crystal	space group	case	theory	result
Hf-Ti-In compound HfTi2In	P4/mmm	O_i^{0} center, supercell size: 32 atoms	DFT-r2SCAN	largest shift of a host atom 0.117 Å
Ti5Ge3 (titanium germanide)	P63/mcm	Nb_Ti center (8-fold site), site fraction 1/20	HSEsol	density of states within about 0.4 eV of the Fermi level 0.419 states/eV per atom
Sn4GeS4Se	Cm	V_Sn^{0} center (site 1 of 4), supercell size: 30 atoms	DFT-HSE06	calculated gap between filled and empty levels 0.000 eV
VNbO4	P2/c	(001) surface, 5.0 Å film	DFT-r2SCAN	electron affinity 4.7 eV